| Crystal | Space group | Functional | Result |
|---|---|---|---|
| Mg2Sb2Se3SI2 | No. 8 | r²SCAN | average distance from Se to its 4 nearest neighbors 2.827 Å; average distance from S to its 4 nearest neighbors 2.623 Å |
| Mg2Zn4S2Te3Se | C2 | r²SCAN | average distance from Se to its 4 nearest neighbors 2.527 Å; average distance from Te to its 4 nearest neighbors 2.640 Å |
| Mg2Zn4Se4STe | No. 1 | r²SCAN | average distance from Se to its 4 nearest neighbors 2.497 Å |
| Ag2In2Se3S | No. 5 | r²SCAN | average distance from Se to its 4 nearest neighbors 2.638 Å; average distance from S to its 4 nearest neighbors 2.514 Å |